Relaxed structures from a DFT study of interstitial H near the interface of HfO2 on In-terminated InAs(001)

They can include metastable forms and reference structures, such as a clean host or a free molecule. Learned potentials proposed many of the starting structures, and made any amorphous part.

A periodic cell (As40H3Hf42In48O95, net moment 1 μB), relaxed in r2SCAN:
228
Lattice="12.2171 0 0 0 12.2171 0 -0.5656 0.4822 28.2393" pbc="T T T"
O 0.782 0.702 0.012
In 11.967 2.743 0.211
In 5.873 3.223 0.169
In 8.593 6.87 0.419
In 9.257 11.899 0.494
In 2.828 0.15 0.65
In 2.729 6.514 0.771
As 10.646 7.944 1.618
As 1.171 4.614 1.702
As 7.329 4.885 1.698
As 7.326 10.772 1.811
As 10.346 1.621 1.877
As 4.537 1.67 1.917
As 4.509 8.026 1.865
As 1.299 10.709 1.983
In 2.874 3.245 3.228
In 11.893 6.22 3.204
In 9.023 9.286 3.247
In 12 0.129 3.349
In 8.824 3.312 3.262
In 5.946 0.11 3.434
In 5.879 6.333 3.358
In 2.882 9.305 3.479
As 1.34 1.721 4.797
As 10.415 4.748 4.82
As 4.319 4.788 4.83
As 1.255 7.703 4.812
As 7.476 7.827 4.84
As 7.421 1.737 4.88
As 10.437 10.849 4.863
As 4.397 10.863 4.971
In 12.021 3.245 6.314
In 12.005 9.304 6.338
In 2.826 0.215 6.386
In 8.951 0.185 6.386
In 5.85 3.26 6.365
In 2.788 6.265 6.393
In 8.94 6.285 6.386
In 5.967 9.326 6.417
As 10.509 1.721 7.85
As 4.317 1.762 7.92
As 1.258 4.776 7.935
As 7.363 4.802 7.891
As 4.359 7.807 7.858
As 10.483 7.799 7.9
As 1.333 10.838 7.864
As 7.459 10.876 7.951
In 8.978 3.28 9.325
In 5.856 0.197 9.397
In 12.022 0.165 9.363
In 2.881 9.334 9.421
In 2.805 3.284 9.483
In 5.826 6.308 9.45
In 11.998 6.34 9.506
In 8.986 9.303 9.473
As 7.422 1.781 10.795
As 1.245 1.726 10.928
As 10.4 4.804 10.942
As 4.405 10.849 10.947
As 10.624 10.79 10.915
As 4.269 4.87 11.026
As 7.353 7.828 10.968
As 1.355 7.872 11.007
In 8.952 12.353 12.159
In 5.977 3.363 12.35
In 2.825 12.403 12.378
In 11.909 3.253 12.458
In 8.889 6.334 12.514
In 5.92 9.365 12.593
In 2.75 6.371 12.687
In -0.004 9.454 12.667
As 4.464 1.738 13.683
As 10.226 1.703 13.773
As 10.582 7.761 13.899
As 7.653 10.911 13.868
As 1.162 4.705 14.105
As 7.363 4.757 14.119
As 4.303 7.966 14.188
As 1.545 11.072 14.216
In 5.947 12.413 15.172
In 11.844 0.406 15.324
In 3.038 3.228 15.267
In 9.415 9.552 15.422
In 8.535 2.802 15.532
In 5.613 6.12 15.535
In 11.409 5.707 15.603
O 11.206 10.654 15.93
In 3.268 9.717 15.99
O 3.92 4.942 16.081
O 10.104 4.16 16.155
O 5.163 10.82 16.233
O 6.672 1.759 16.436
O 2.761 1.742 16.625
H 10.856 7.067 16.675
O -0.125 1.925 16.824
H 8.428 9.269 16.81
O 9.399 1.788 17.181
O 1.591 9.209 17.303
O 5.629 6.347 17.668
O 8.432 6.468 17.674
Hf -0.194 10.195 17.749
O -0.356 5.154 17.808
O 4.184 9.047 17.83
Hf 10.769 3.215 17.86
Hf 1.502 1.679 18.065
Hf 3.887 5.306 18.108
O 10.575 8.738 18.243
Hf 5.796 10.347 18.194
Hf 5.842 1.84 18.283
O 4.715 3.386 18.326
O 7.64 11.34 18.267
O 0.9 11.905 18.293
O 10.309 11.22 18.39
Hf 10.249 6.617 18.487
O 4.991 12.276 18.517
O 2.314 3.901 18.591
O 2.327 6.537 18.742
Hf 9.027 0.52 18.759
O 7.109 8.881 18.865
Hf 7.11 6.799 19.04
Hf 2.635 8.671 19.11
O 9.753 4.587 19.189
O 7.537 2.042 19.288
O 0.167 2.985 19.252
Hf 9.061 9.774 19.278
Hf 0.8 5.113 19.491
O 2.662 1.271 19.701
O 10.037 2.112 19.665
O 0.571 9.613 19.681
O 2.983 10.581 19.795
O 11.811 6.827 19.942
O 9 7.577 19.93
O 4.394 5.129 20.078
O 7.234 5.053 20.124
O 4.374 7.93 20.23
O 5.456 10.434 20.238
Hf 3.512 3.219 20.265
Hf 8.478 3.489 20.343
O 5.086 1.901 20.44
Hf 1.282 11.471 20.45
O 9.062 11.67 20.549
Hf 4.312 12.106 20.472
O 11.792 12.5 20.57
O 2.195 4.869 21.047
Hf 11.565 2.336 21.117
O 1.859 7.835 21.144
O 10.246 9.48 21.085
Hf -0.051 8.369 21.223
O -0.27 4.52 21.392
Hf 3.483 6.509 21.45
O 6.858 7.313 21.481
Hf 5.63 8.932 21.585
O 1.249 2.502 21.86
O 2.702 12.144 21.858
O 5.851 12.356 21.919
O 9.735 3.221 22.003
Hf 8.85 8.009 21.991
O 7.656 9.74 21.967
Hf 10.516 11.488 21.994
O 7.003 3.278 22.074
O 8.867 5.859 22.112
O 0.394 10.427 22.169
O 3.759 2.881 22.312
Hf 6.91 5.305 22.34
Hf 5.546 1.956 22.628
O 5.001 5.59 22.553
O 10.856 7.471 22.638
O 11.19 1.113 22.699
Hf 10.567 5.096 22.799
O 4.234 8.036 22.831
Hf 1.429 4.45 22.915
Hf 2.344 1.429 23.233
Hf 7.142 11.357 23.212
O 8.962 12.327 23.202
O 5.445 10.187 23.256
O 2.738 5.867 23.361
O 0.083 5.641 23.831
Hf 9.794 1.941 23.902
O 8.625 8.016 24.016
O 10.757 10.613 23.985
O 4.086 1.031 24.148
O 11.105 3.491 24.109
O 6.686 1.069 24.153
O 1.908 3.136 24.348
Hf 0.657 10.58 24.328
O 6.851 5.35 24.377
O 1.027 12.628 24.37
Hf 4.543 6.147 24.461
Hf 4.22 9.266 24.595
O 9.836 5.706 24.688
O 0.375 8.584 24.705
Hf 10.591 7.81 24.795
O 2.664 10.536 24.778
O 8.4 3.016 24.913
O 7.809 10.538 25.004
O 5.77 7.847 25.078
O 3.198 7.629 25.306
O 10.583 0.945 25.48
O 4.144 4.55 25.485
Hf 11.581 4.796 25.704
Hf 7.506 8.571 25.718
Hf 9.673 11.184 25.732
Hf 8.25 4.875 25.874
Hf 7.024 1.821 25.981
Hf 3.933 12.274 26.027
Hf 1.339 7.368 26.1
O 9.764 9.116 26.083
O 5.043 10.466 26.062
O 1.371 5.329 26.181
Hf 0.283 1.008 26.254
Hf 2.527 3.668 26.306
O 11.529 6.8 26.252
O 0.007 11.101 26.266
O 2.397 1.408 26.573
O 0.26 3.11 26.561
O 8.109 6.753 26.632
O 8.223 0.475 26.689
O 5.273 1.31 26.748
O 6.917 3.653 26.985
O 10.042 4.322 26.983
H 2.878 6.692 27.433
O 1.002 8.451 27.747
O 6.925 8.901 27.671
O 10.032 11.146 27.76
O 3.512 11.477 27.884
O 3.33 4.043 28.034
In -0.449 9.976 28.163
In 5.174 10.092 28.21

A periodic cell (As40H3Hf42In48O95, charge -1), relaxed in r2SCAN:
228
Lattice="12.2171 0 0 0 12.2171 0 -0.5656 0.4822 28.2393" pbc="T T T"
O 0.923 0.732 0.056
In 5.893 3.257 0.236
In 12.095 2.744 0.289
In 8.613 6.877 0.414
In 9.294 11.903 0.454
In 2.863 0.065 0.804
In 2.774 6.512 0.757
As 10.668 7.952 1.593
As 1.228 4.63 1.719
As 7.372 4.898 1.7
As 10.377 1.615 1.837
As 7.358 10.787 1.773
As 4.572 1.662 1.933
As 4.535 8.023 1.855
As 1.285 10.654 2.051
In 11.912 6.226 3.206
In 9.031 9.284 3.24
In 2.907 3.233 3.264
In 8.861 3.296 3.26
In 5.99 0.102 3.445
In 11.995 0.129 3.376
In 5.908 6.335 3.369
In 2.903 9.252 3.518
As 1.361 1.7 4.792
As 10.45 4.729 4.801
As 4.357 4.783 4.834
As 1.278 7.659 4.832
As 7.502 7.821 4.836
As 7.467 1.725 4.873
As 10.442 10.833 4.863
As 4.426 10.839 4.951
In 12.044 3.222 6.318
In 12.016 9.277 6.331
In 2.848 0.18 6.376
In 8.965 0.166 6.406
In 5.884 3.237 6.36
In 2.816 6.23 6.422
In 8.967 6.262 6.37
In 5.974 9.309 6.423
As 1.357 10.792 7.847
As 4.349 1.723 7.889
As 10.541 1.69 7.858
As 1.279 4.737 7.941
As 7.407 4.769 7.879
As 4.391 7.775 7.881
As 10.495 7.779 7.888
As 7.47 10.847 7.95
In 9.006 3.255 9.328
In 5.865 0.164 9.382
In 2.879 9.289 9.432
In 12.026 12.303 9.355
In 2.835 3.231 9.452
In 5.882 6.273 9.451
In 12.014 6.322 9.48
In 8.991 9.272 9.467
As 7.455 1.724 10.784
As 1.278 1.648 10.888
As 10.417 4.809 10.946
As 10.644 10.708 10.94
As 4.422 10.807 10.949
As 4.31 4.813 10.988
As 1.336 7.839 11.034
As 7.416 7.771 11.011
In 8.99 12.3 12.139
In 6.025 3.335 12.305
In 11.939 3.202 12.352
In 2.826 12.34 12.372
In 2.792 6.325 12.626
In 8.925 6.286 12.606
In 5.932 9.308 12.576
In -0.025 9.37 12.748
As 4.506 1.688 13.636
As 10.221 1.721 13.732
As 7.693 10.848 13.869
As 1.213 4.606 14.02
As 7.353 4.692 14.151
As 10.578 7.686 14.174
As 4.273 7.959 14.188
As 1.525 11.064 14.264
In 5.99 12.38 15.108
In 3.073 3.168 15.181
In 11.863 0.48 15.258
In 8.489 2.683 15.504
In 11.422 5.486 15.492
In 5.581 6.095 15.468
In 9.361 9.59 15.54
In 3.244 9.753 15.931
O 3.897 4.899 16.071
O 11.058 10.866 16.071
O 9.977 4.119 16.222
O 5.231 10.812 16.242
O 6.674 1.684 16.481
O 2.778 1.76 16.64
O -0.112 2.052 16.795
H 8.502 9.288 17.022
O 9.46 1.619 17.2
H -0.219 7.856 17.295
O 1.503 9.25 17.339
O 11.134 8.201 17.573
O 11.759 5.346 17.726
O 5.569 6.359 17.663
O 8.377 6.518 17.703
Hf 10.706 3.167 17.837
O 4.09 9.095 17.824
Hf -0.231 10.315 17.764
Hf 1.496 1.773 18.036
Hf 3.836 5.302 18.054
Hf 5.668 10.374 18.181
Hf 5.818 1.827 18.285
O 4.696 3.39 18.335
O 0.793 11.992 18.296
O 7.534 11.382 18.54
O 4.893 12.295 18.507
O 2.261 3.911 18.562
Hf 10.147 6.556 18.585
O 10.132 10.844 18.649
O 2.255 6.549 18.69
Hf 9.068 0.481 18.821
Hf 6.991 6.805 19.025
O 6.889 8.881 19.002
Hf 2.543 8.699 19.085
O 0.095 3.088 19.238
O 9.749 4.597 19.216
O 7.544 2.009 19.278
Hf 0.745 5.155 19.456
O 2.603 1.319 19.698
O 10.004 2.127 19.664
O 0.43 9.653 19.699
Hf 8.616 9.948 19.734
O 2.868 10.617 19.766
O 9.039 7.792 19.856
O 4.343 5.153 20.048
O 11.728 6.847 20.002
O 7.219 5.057 20.078
O 4.324 7.925 20.18
Hf 3.484 3.25 20.25
O 5.315 10.467 20.258
O 5.046 1.909 20.443
Hf 8.429 3.477 20.36
Hf 1.215 11.515 20.477
Hf 4.226 12.143 20.47
O 11.712 12.526 20.572
O 8.987 11.843 20.76
O 2.128 4.915 20.998
Hf 11.522 2.383 21.124
O 1.818 7.877 21.105
Hf -0.089 8.417 21.26
O 10.206 9.538 21.267
O -0.306 4.541 21.406
Hf 3.44 6.531 21.414
O 6.862 7.303 21.441
Hf 5.596 8.915 21.499
O 7.655 9.761 21.698
O 1.21 2.522 21.849
O 2.646 12.184 21.855
O 5.796 12.356 21.908
O 9.707 3.238 22.008
O 6.963 3.292 22.039
O 8.862 5.859 22.039
Hf 8.862 7.961 22.024
Hf 10.553 11.513 22.103
O 0.393 10.472 22.189
O 3.722 2.941 22.289
Hf 6.886 5.314 22.341
O 4.982 5.631 22.508
Hf 5.491 1.966 22.614
O 11.17 1.166 22.718
O 10.84 7.446 22.656
Hf 10.543 5.104 22.822
O 4.205 8.077 22.772
Hf 1.399 4.482 22.892
O 5.575 10.115 23.235
Hf 7.143 11.417 23.166
Hf 2.307 1.476 23.254
O 2.713 5.899 23.317
O 9.023 12.265 23.424
O 0.069 5.65 23.842
Hf 9.834 1.949 24.006
O 8.584 8.066 23.973
O 4.087 1.071 24.091
O 6.69 1.065 24.091
O 11.091 3.519 24.134
O 10.828 10.626 24.058
O 0.996 0.429 24.349
O 1.87 3.184 24.326
O 6.837 5.357 24.342
Hf 4.515 6.153 24.429
Hf 0.713 10.595 24.394
Hf 4.254 9.268 24.561
O 9.813 5.748 24.677
O 0.37 8.588 24.698
O 2.736 10.595 24.714
Hf 10.58 7.833 24.813
O 8.37 3.036 24.874
O 7.743 10.542 24.962
O 5.748 7.822 25.059
O 3.179 7.662 25.252
O 4.122 4.543 25.412
O 10.638 0.953 25.542
Hf 11.565 4.814 25.731
Hf 7.46 8.592 25.73
Hf 9.599 11.211 25.668
Hf 8.248 4.877 25.9
Hf 6.996 1.832 25.951
O 9.69 9.137 26.044
Hf 3.905 12.258 26.008
Hf 1.343 7.37 26.103
O 5.043 10.439 26.054
O 1.356 5.34 26.194
Hf 0.348 1.001 26.313
Hf 2.531 3.674 26.301
O 11.514 6.827 26.259
O 0.221 11.109 26.334
O 2.424 1.462 26.449
O 8.216 0.498 26.636
O 0.249 3.122 26.577
O 8.085 6.767 26.602
O 5.276 1.261 26.693
O 6.898 3.646 26.964
O 10.001 4.354 26.954
H 2.895 6.718 27.393
O 1.02 8.451 27.736
O 6.922 8.906 27.66
O 10.082 11.185 27.668
O 3.481 11.495 27.849
O 3.376 4.079 27.986
In -0.417 9.999 28.19
In 5.169 10.105 28.225

A periodic cell (As40H3Hf42In48O95, charge +1), relaxed in HSE06:
228
Lattice="12.2171 0 0 0 12.2171 0 -0.5656 0.4822 28.2393" pbc="T T T"
O 0.934 0.735 0.053
In 5.899 3.283 0.245
In 12.106 2.741 0.292
In 8.614 6.884 0.417
In 9.307 11.889 0.463
In 2.87 0.079 0.798
In 2.75 6.536 0.774
As 10.659 7.956 1.63
As 1.231 4.63 1.749
As 7.387 4.897 1.732
As 7.367 10.783 1.796
As 10.393 1.608 1.853
As 4.57 1.678 1.946
As 4.532 8.027 1.874
As 1.299 10.674 2.07
In 11.906 6.223 3.222
In 2.909 3.234 3.285
In 8.876 3.284 3.277
In 9.026 9.28 3.265
In 5.988 0.11 3.442
In 12 0.13 3.396
In 5.904 6.333 3.377
In 2.91 9.263 3.53
As 1.365 1.7 4.827
As 10.457 4.72 4.835
As 1.284 7.664 4.847
As 7.472 1.713 4.897
As 4.362 4.779 4.861
As 7.495 7.815 4.865
As 10.45 10.828 4.886
As 4.441 10.844 4.977
In 12.042 3.209 6.345
In 12.026 9.275 6.339
In 2.857 0.179 6.39
In 8.976 0.157 6.42
In 5.891 3.231 6.368
In 2.819 6.232 6.426
In 8.964 6.255 6.381
In 5.98 9.305 6.442
As 4.358 1.72 7.918
As 10.545 1.671 7.898
As 7.409 4.761 7.901
As 4.393 7.771 7.904
As 10.51 7.766 7.9
As 1.364 10.791 7.867
As 1.286 4.734 7.962
As 7.492 10.829 7.985
In 9.001 3.243 9.338
In 2.89 9.295 9.434
In -0.169 12.295 9.379
In 5.877 12.37 9.392
In 2.835 3.225 9.465
In 5.888 6.269 9.455
In 12.009 6.301 9.491
In 9.026 9.252 9.482
As 7.46 1.712 10.802
As 1.288 1.643 10.919
As 4.315 4.81 11.003
As 10.422 4.784 10.961
As 1.348 7.827 11.032
As 7.441 7.751 11.014
As 10.675 10.69 10.978
As 4.425 10.803 10.959
In 8.99 12.281 12.143
In 5.993 3.289 12.312
In 11.939 3.187 12.371
In 2.839 12.333 12.386
In 5.977 9.323 12.541
In 2.793 6.314 12.614
In 8.936 6.26 12.6
In -0.004 9.32 12.755
As 4.488 1.675 13.677
As 10.242 1.681 13.73
As 7.705 10.837 13.865
As 1.235 4.6 14.01
As 7.348 4.671 14.122
As 4.353 7.907 14.129
As 10.572 7.661 14.174
As 1.53 11.028 14.26
In 6.029 12.389 15.107
In 3.075 3.175 15.228
In 11.83 0.418 15.302
In 8.537 2.721 15.488
In 11.499 5.524 15.5
In 5.611 6.06 15.497
In 9.334 9.509 15.577
In 3.385 9.741 15.82
O 11.02 10.816 16.035
O 10.081 4.123 16.12
O 3.911 4.91 16.06
O 5.225 10.823 16.208
O 6.679 1.699 16.453
O 2.685 1.737 16.605
O -0.177 1.957 16.802
H 1.111 8.228 16.91
H 8.268 9.31 16.917
O 9.39 1.719 17.201
O 1.449 9.075 17.221
O 5.602 6.353 17.639
O 10.941 8.352 17.613
O 11.774 5.386 17.683
O 8.427 6.54 17.655
Hf 10.694 3.223 17.83
O 4.032 9.137 17.769
Hf 11.775 10.194 17.794
Hf 1.432 1.674 18.026
Hf 3.845 5.312 18.065
Hf 5.653 10.386 18.186
Hf 5.813 1.836 18.276
O 4.675 3.384 18.31
O 0.786 11.898 18.267
Hf 10.227 6.727 18.505
O 7.499 11.401 18.533
O 4.888 12.302 18.491
O 2.262 3.947 18.557
O 10.071 10.914 18.624
O 2.264 6.577 18.653
Hf 9.012 0.539 18.822
Hf 7.074 6.813 18.991
O 6.867 8.895 18.992
O 9.742 4.596 19.146
O 0.097 3.086 19.194
Hf 2.595 8.674 19.165
O 7.529 2.045 19.275
Hf 0.746 5.159 19.442
O 2.587 1.314 19.674
O 10.008 2.133 19.652
O 0.482 9.604 19.656
Hf 8.576 9.973 19.749
O 2.884 10.609 19.746
O 8.987 7.799 19.852
O 4.333 5.155 20.04
O 11.736 6.86 19.984
O 7.223 5.09 20.073
Hf 3.462 3.24 20.224
O 4.288 7.952 20.182
O 5.313 10.474 20.25
Hf 8.454 3.526 20.33
O 5.035 1.909 20.414
Hf 1.203 11.486 20.427
Hf 4.219 12.153 20.466
O 11.729 12.529 20.567
O 8.985 11.859 20.733
O 2.122 4.925 20.987
Hf 11.523 2.384 21.108
O 1.824 7.864 21.111
O 10.203 9.54 21.222
Hf -0.085 8.423 21.265
O -0.305 4.537 21.385
Hf 3.451 6.51 21.439
O 6.852 7.318 21.474
Hf 5.602 8.929 21.514
O 7.651 9.774 21.692
O 1.203 2.528 21.842
O 2.624 12.177 21.821
O 5.782 12.367 21.912
O 6.954 3.307 22.027
O 9.71 3.254 21.986
O 8.864 5.864 22.032
Hf 8.858 7.959 22.015
Hf 10.547 11.518 22.09
O 0.375 10.445 22.156
O 3.71 2.916 22.261
Hf 6.889 5.32 22.346
O 4.982 5.613 22.52
Hf 5.49 1.978 22.605
O 10.84 7.46 22.647
O 11.146 1.171 22.694
Hf 10.544 5.101 22.811
O 4.217 8.065 22.776
Hf 1.398 4.471 22.882
Hf 2.305 1.464 23.235
O 5.57 10.111 23.238
Hf 7.122 11.438 23.204
O 2.715 5.89 23.31
O 9.009 12.263 23.404
O 0.065 5.635 23.825
Hf 9.825 1.948 23.999
O 8.588 8.074 23.968
O 10.826 10.638 24.046
O 4.075 1.067 24.083
O 6.681 1.077 24.097
O 11.075 3.517 24.126
O 0.993 0.426 24.344
O 1.868 3.173 24.317
O 6.842 5.359 24.347
Hf 4.517 6.155 24.436
Hf 0.704 10.598 24.396
Hf 4.247 9.261 24.571
O 9.814 5.747 24.671
O 0.363 8.592 24.706
O 2.728 10.588 24.712
Hf 10.576 7.832 24.806
O 8.369 3.027 24.893
O 7.74 10.548 24.98
O 5.745 7.828 25.068
O 3.175 7.655 25.261
O 4.12 4.548 25.41
O 10.632 0.945 25.528
Hf 11.562 4.812 25.722
Hf 7.467 8.584 25.734
Hf 9.603 11.207 25.677
Hf 8.252 4.875 25.901
Hf 7 1.83 25.971
O 9.683 9.135 26.037
Hf 3.897 12.259 26.008
Hf 1.332 7.372 26.111
O 5.019 10.433 26.068
O 1.354 5.341 26.185
O 11.517 6.822 26.244
Hf 0.348 1.01 26.304
Hf 2.535 3.68 26.291
O 0.217 11.115 26.331
O 2.418 1.46 26.446
O 0.243 3.126 26.587
O 8.085 6.763 26.621
O 8.224 0.497 26.663
O 5.278 1.247 26.683
O 6.897 3.641 26.982
O 10.006 4.358 26.952
H 2.875 6.714 27.418
O 6.915 8.899 27.668
O 10.089 11.171 27.682
O 0.992 8.447 27.756
O 3.496 11.509 27.867
O 3.395 4.059 27.976
In -0.4 10.021 28.205
In 5.177 10.114 28.227

A periodic cell (As40H3Hf42In48O95, charge -1), relaxed in HSE06:
228
Lattice="12.2171 0 0 0 12.2171 0 -0.5656 0.4822 28.2393" pbc="T T T"
O 0.801 0.714 0.008
In 11.973 2.758 0.222
In 5.889 3.275 0.222
In 8.594 6.883 0.422
In 9.258 11.891 0.518
In 2.829 0.155 0.678
In 2.703 6.533 0.794
As 10.633 7.95 1.646
As 1.168 4.619 1.729
As 7.354 4.906 1.732
As 7.322 10.77 1.828
As 10.356 1.62 1.882
As 4.534 1.69 1.924
As 4.498 8.028 1.878
As 1.306 10.73 2.018
In 11.88 6.224 3.224
In 2.874 3.25 3.254
In 8.838 3.304 3.283
In 9.009 9.285 3.274
In 5.931 0.122 3.433
In 11.996 0.141 3.378
In 5.873 6.343 3.375
In 2.876 9.305 3.501
As 1.341 1.725 4.817
As 10.418 4.745 4.839
As 4.321 4.792 4.847
As 1.247 7.704 4.826
As 7.42 1.734 4.884
As 7.467 7.828 4.862
As 10.434 10.852 4.875
As 4.397 10.866 4.978
In 12.023 3.245 6.33
In 12.001 9.307 6.346
In 2.828 0.213 6.393
In 8.948 0.189 6.391
In 5.852 3.257 6.367
In 2.781 6.268 6.396
In 8.934 6.284 6.392
In 5.956 9.335 6.426
As 10.509 1.717 7.859
As 4.324 1.756 7.924
As 1.264 4.772 7.945
As 7.367 4.793 7.898
As 4.356 7.804 7.864
As 10.481 7.798 7.905
As 1.333 10.837 7.871
As 7.461 10.874 7.956
In 8.978 3.277 9.324
In 5.861 0.193 9.392
In 12.02 0.163 9.362
In 5.82 6.302 9.436
In 2.883 9.334 9.416
In 2.808 3.277 9.475
In 11.996 6.335 9.495
In 8.986 9.304 9.467
As 7.429 1.771 10.796
As 1.25 1.719 10.926
As 10.405 4.799 10.942
As 4.407 10.847 10.946
As 10.627 10.784 10.917
As 4.278 4.857 11.023
As 7.35 7.819 10.955
As 1.359 7.864 10.998
In 8.959 12.349 12.148
In 5.974 3.342 12.337
In 11.918 3.253 12.441
In 2.829 12.399 12.364
In 8.881 6.333 12.487
In -0.002 9.438 12.645
In 5.926 9.357 12.571
In 2.756 6.367 12.662
As 4.465 1.725 13.683
As 10.243 1.693 13.763
As 10.579 7.744 13.88
As 7.655 10.907 13.857
As 1.171 4.708 14.089
As 7.359 4.746 14.104
As 4.312 7.956 14.176
As 1.554 11.054 14.199
In 3.035 3.23 15.236
In 5.954 12.403 15.159
In 11.867 0.393 15.296
In 9.431 9.56 15.378
In 8.567 2.82 15.5
In 5.606 6.1 15.516
In 11.411 5.727 15.559
O 11.225 10.65 15.917
In 3.28 9.705 15.976
O 10.143 4.168 16.129
O 3.927 4.925 16.079
O 5.16 10.824 16.234
O 6.662 1.739 16.431
O 2.73 1.769 16.607
H 10.919 7.076 16.674
O -0.14 1.888 16.833
H 8.487 9.275 16.798
O 9.377 1.83 17.178
O 1.606 9.22 17.3
O 5.648 6.329 17.651
O 8.459 6.475 17.661
Hf -0.185 10.197 17.738
Hf 10.777 3.227 17.844
O -0.356 5.157 17.821
O 4.186 9.054 17.827
Hf 1.498 1.678 18.061
Hf 3.9 5.299 18.101
Hf 5.798 10.348 18.188
Hf 5.849 1.832 18.271
O 4.723 3.381 18.339
O 10.601 8.738 18.251
O 7.649 11.337 18.257
O 0.91 11.902 18.309
O 10.311 11.221 18.355
Hf 10.272 6.619 18.478
O 5 12.272 18.523
O 2.324 3.903 18.595
Hf 9.035 0.523 18.736
O 2.341 6.536 18.737
O 7.12 8.879 18.836
Hf 7.136 6.801 19.018
Hf 2.641 8.676 19.107
O 0.17 2.985 19.247
O 9.748 4.578 19.17
Hf 9.069 9.778 19.249
O 7.54 2.033 19.28
Hf 0.813 5.112 19.487
O 2.672 1.282 19.693
O 10.039 2.108 19.657
O 0.58 9.614 19.678
O 2.987 10.58 19.809
O 11.813 6.818 19.945
O 9.003 7.583 19.919
O 4.393 5.134 20.073
O 7.247 5.061 20.12
O 4.365 7.943 20.242
O 5.463 10.432 20.238
Hf 3.529 3.218 20.256
Hf 8.479 3.486 20.328
O 5.094 1.89 20.444
Hf 1.282 11.469 20.449
O 9.077 11.652 20.511
Hf 4.316 12.106 20.474
O 11.795 12.499 20.58
O 2.201 4.856 21.044
Hf 11.562 2.336 21.111
O 1.851 7.829 21.133
O 10.239 9.477 21.083
Hf -0.057 8.374 21.213
O -0.268 4.514 21.396
Hf 3.48 6.51 21.445
O 6.859 7.322 21.476
Hf 5.627 8.937 21.595
O 1.232 2.498 21.88
O 2.696 12.152 21.851
O 5.839 12.35 21.938
O 9.73 3.228 21.989
Hf 8.845 8.015 21.987
O 7.645 9.741 21.989
Hf 10.506 11.488 21.985
O 6.996 3.284 22.064
O 8.866 5.869 22.115
O 0.382 10.42 22.169
O 3.757 2.862 22.306
Hf 6.91 5.31 22.329
O 5.002 5.598 22.549
Hf 5.547 1.951 22.633
O 10.854 7.479 22.64
O 11.167 1.116 22.691
Hf 10.56 5.092 22.799
O 4.231 8.031 22.839
Hf 1.426 4.444 22.907
Hf 2.346 1.429 23.239
Hf 7.132 11.355 23.239
O 8.941 12.332 23.16
O 2.731 5.872 23.341
O 5.436 10.18 23.27
O 0.074 5.623 23.825
Hf 9.779 1.933 23.9
O 8.622 8.02 24.013
O 10.746 10.625 23.988
O 11.074 3.492 24.109
O 4.084 1.028 24.154
O 6.692 1.077 24.16
O 1.902 3.139 24.347
Hf 0.634 10.585 24.337
O 6.861 5.343 24.367
Hf 4.527 6.159 24.448
O 1.027 12.626 24.377
Hf 4.207 9.262 24.606
O 9.832 5.709 24.689
O 0.359 8.591 24.721
Hf 10.58 7.809 24.793
O 2.647 10.529 24.782
O 8.396 3.008 24.933
O 7.81 10.546 25.023
O 5.76 7.848 25.081
O 3.181 7.627 25.312
O 10.576 0.939 25.472
O 4.128 4.556 25.451
Hf 11.572 4.795 25.701
Hf 7.504 8.567 25.724
Hf 9.686 11.179 25.766
Hf 8.241 4.87 25.875
Hf 7.023 1.811 26.005
Hf 3.914 12.267 26.04
Hf 1.322 7.374 26.119
O 9.74 9.106 26.082
O 5.011 10.449 26.084
O 1.361 5.334 26.181
O 11.526 6.797 26.244
Hf 0.283 1.022 26.259
Hf 2.533 3.682 26.303
O -0.023 11.109 26.271
O 2.394 1.422 26.56
O 0.249 3.116 26.567
O 8.094 6.747 26.643
O 8.237 0.478 26.717
O 5.284 1.261 26.742
O 6.903 3.645 26.996
O 10.041 4.329 26.986
H 2.842 6.7 27.452
O 6.915 8.896 27.672
O 0.97 8.454 27.767
O 10.032 11.132 27.789
O 3.499 11.489 27.9
O 3.372 4.064 28.004
In -0.438 9.999 28.218
In 5.17 10.098 28.229
